DFT results

- Ca,Nb co-doped antipolar orthorhombic Pbca HfO2 with 3.12% Ca and 6.25% Nb on the cation sites, unstressed, disorder represented by a single Hf29Nb2CaO64 quasirandom cell: HSE06 on r2SCAN+rVV10 geometries (remark: not checked against measurements) ΔE_HOMO relative to the polar Pca2_1 phase, aligned at the anions -0.07 eV, CBM position referenced to the CBM of the polar Pca21 phase, using anion alignment 0.01 eV
- Ge wet-etch step modeled by Ge-Ge cleavage of the Ge(GeH3)(OH)F-GeH3 cluster with F⁻(aq), 3 added explicit waters, c(etchant) = 1 mol/L, associative path instead of the lowest path located: ωB97M-V/SMD//B3LYP-D4 (remark: this method missed its lab check; rough, as a constrained structure stands in for a saddle; ωB97M-V's barriers for Ge and SiGe are far above those from measured etch rates) overall free-energy barrier ΔG‡ (25 °C, largest climb from the reactants or any earlier minimum) 123.1 kJ mol⁻¹
- Al vacancy near the SiO2/polar-Al0.25Ga0.75N interfaces, Al0.25Ga0.75N (000-1) N-face against SiO2, interface 2, 1.4 Å into Al0.25Ga0.75N, site bonded to 4 N: HISS (remark: one site in one model; the defect moves or rebonds away from this site; includes a wider rearrangement of the stack; not converged with the cell's size; the same calculation in HSE06 missed its lab check) thermodynamic charge transition level ε(+3/+2) referenced to the Al0.25Ga0.75N valence band maximum 1.39 eV, thermodynamic charge transition level ε(+2/+1) referenced to the Al0.25Ga0.75N valence band maximum 1.59 eV
- H_i defect in amorphous In-Mg oxide, cation ratio In:Mg = 5:1, realization no. 5 of the 145-atom cell, electron chemical potential at the CBM, atomic reference ½H2: DFT (r2SCAN) (remark: a learned potential made the glass; the activation energy is too high, to judge by measurements on In-Ga-Zn oxides) E_f + E_m (lowest formation energy, long-range migration barrier), q = +1 -0.42 eV